DFT results

When a Cr substitutional on Al in wurtzite AlN (charge -1, spin 2, about C3v symmetry, nucleus: N with 3 Al at 1.86 Å and 1 Cr at 2.03 Å, 2.03 Å from the atom with the most spin) is calculated with DD-PBE0 on HSE06 geometries, the isotropic ¹⁴N hfcc is -2.22 MHz, the nitrogen-14 anisotropic hyperfine parameter (A∥ − a)/2 is -0.42 MHz, the e²Qq/h (¹⁴N) is 0.23 MHz and the spin density integrated over the atom's Voronoi cell is 0.039 electrons.